Calculated properties

* reaction MoH2Cp2* → MoHCp2* + H* on Mo(111): r2SCAN+rVV10//rev-vdW-DF2 (remark: the same calculation in rev-vdW-DF2 missed its lab check; it probably has a faster way to split) activation energy from the adsorbed reactant 0.08 eV, TS energy vs. gas-phase reactant -4.08 eV
* the Cu vacancy on fcc Cu(111), ideal cut: r²SCAN (remark: not checked against measurements) formation energy relative to the bulk 0.87 eV
* surface reaction MoO2(NH)Cl(ads) → MoO2(NH)(ads) + Cl(ads) on the Mo/N-terminated (001) plane of β-Mo2N: r2SCAN+rVV10//rev-vdW-DF2 (remark: this method puts whole depositions too far uphill; the program warned about an electronic state) ΔrE for separately adsorbed species 0.19 eV
* AlN (P63mc), In substituting for Al at the I1 intrinsic stacking fault on (0001), charge state 0: r²SCAN (remark: not checked against measurements) ΔE_seg (site adjacent to the fault plane, nearest position, negative = segregation favored) -0.084 eV, segregation energy at the lowest-energy site near the fault (negative = bound) -0.101 eV, change in fault energy per 1% of sites, estimated for a dilute random solid solution -1.3 mJ/m²
* carbon on oxygen's site with extra fluorine near the interface of amorphous SiO2 on amorphous InGaZnO4, model 2, d_int = 2.0 Å (in a-InGaZnO4, from interface #1): HISS (remark: one site in one model; includes a wider rearrangement of the stack; an unsure charge correction; not checked against measurements) energy change on passivation, atoms exchanged with F2 molecules, Fermi level at midgap of amorphous InGaZnO4 (negative if exothermic) -1.69 eV, passivation reaction energy with HF as source and 1/2 H2 as by-product, EF at mid-gap of amorphous InGaZnO4 (negative if exothermic) 1.35 eV
* anatase polymorph of TiO2 with substitution of 1 Ti by Y and 1 O by F in every 16 formula units, lowest-energy configuration found, zero stress, space group Pm, axes of the ideal anatase cell with a ≤ b: PBEsol on r2SCAN+rVV10 geometries (remark: not checked against measurements) mean Born effective charge Z*aa of O -3.05 e, average Born effective charge of O along the b axis -3.22 e, average c-axis Born charge of oxygen -2.81 e, mean Born effective charge Z*aa of F -3.49 e, average Born effective charge of F along the b axis -0.88 e, average c-axis Born charge of fluorine -0.94 e
* one F atom replacing one O atom in amorphous In-Zn oxide (In:Zn atomic ratio 1:5), O site with original O–Zn bond lengths of 1.94, 1.94, 2.03 and 2.14 Å, EF at the CBM, referenced to ½F2 and ½O2: HSE06 (relaxed in HSE06) (remark: a learned potential made the glass; not checked against measurements; one site in one model) energy required to form the defect in charge state +1 -1.57 eV, energy required to form the defect in charge state -1 -0.03 eV
* SiCl4 adsorbed on bare Pt(111), coverage 0.94 per nm², intact: r2SCAN+rVV10 (remark: this method missed its lab check; partly dissociated, with a bond stretched by over 18%; at best metastable, as a reacted form is lower in r2SCAN+rVV10) adsorption energy, defined as E(adsorbate/surface) − E(surface) − E(free adsorbate) -1.09 eV
* two-atom system of uncharged Fe and Ba in free space, lowest-energy electronic solution found, interaction potential in units of the bare nucleus–nucleus Coulomb energy: scalar-relativistic r2SCAN (remark: not checked against measurements) screening function of the repulsive pair potential at 0.3 Å 0.127, screening function of the repulsive pair potential at 0.35 Å 0.0996, screening function of the repulsive pair potential at 0.4 Å 0.0798, screening function of the repulsive pair potential at 0.45 Å 0.0638, screening function of the repulsive pair potential at 0.5 Å 0.0506, screening function of the repulsive pair potential at 0.6 Å 0.0327
* EtSH adsorbed on fluorinated monoclinic ZrO2(-111), with 18.0 F per nm², 0.75 intact molecules per nm²: r2SCAN+rVV10 (remark: the surface is metastable, as it has a lower form; a bond of the surface opens) shortest S-Zr bond length between adsorbate and surface 2.93 Å
* In2O3 in the amorphous state, O atom (bonded to 4 In at 2.17 to 2.23 Å), quenched structure 2, no defects: r2SCAN with semicore states (remark: such values missed their lab check; a learned potential made the glass) ¹⁷O quadrupole coupling C_Q (eQV_zz/h) 2.64 MHz
* amorphous phase of In-Ga-Zn-O with 3:1:1 cation stoichiometry, O atom (bonded to 2 In and 1 Zn; 3.09 Å from the defect) at interstitial H (charge -1; as H on metal; nearest metals In at 1.9 Å, In at 1.9 Å, Ga at 2.7 Å, Zn at 3.0 Å and Zn at 3.0 Å): LAK on r2SCAN geometries (remark: such values missed their lab check; a learned potential made the glass; usually not the lowest form at this charge; includes a lasting rearrangement of the glass) ¹⁷O quadrupole coupling C_Q (eQV_zz/h) 2.08 MHz
* pyrrole adsorbed on amorphous Si3N4 with 4.3 NH2 and 4.3 NH per nm², 0.86 intact molecules per nm²: r2SCAN+rVV10 in VASP (remark: not checked against measurements; one small patch, and a learned potential made the glass; the surface is metastable, as it has a lower form) adsorption energy, defined as E(adsorbate/surface) − E(surface) − E(free adsorbate) -0.81 eV
* hydrogen interstitial (H_i) in a-In-Ga-Zn-O with In:Ga:Zn = 1:2:1: HSE06 (remark: a learned potential made the glass; not checked against measurements; leaves out levels buried in the valence band; some of its traps are shallow in r2SCAN, and may ionise in a larger cell) standard deviation over sites of the filled Kohn-Sham defect level (charge -1, as a hydroxyl beside two trapped electrons) 0.52 eV
* amorphous SiO2 with 4.1 OH per nm², Mo(CO)6 adsorbed on a full inhibitor layer of butyl(dimethylamino)dimethylsilane (bound by SiMe2(nBu)(NMe2) + H* → SiC6H15* + C2H7N; 2.1 per nm²), less one molecule per cell,, 1.45 nm² cell: r2SCAN+rVV10 (remark: not checked against measurements; one patch of a glass that a learned potential made; the slab has a lower form) energy change on adsorption of the intact molecule (negative if bound) -0.59 eV
* amorphous In-Ga-Zn oxide (In:Ga:Zn = 4:1:1), Ga atom (bonded to 5 O at 1.85 to 2.07 Å) (the higher in coupling of 2 such), defect-free, quenched sample 2: r²SCAN (remark: such values missed their lab check; a learned potential made the glass) ⁷¹Ga C_Q -12.1 MHz, electric field gradient asymmetry parameter 0.23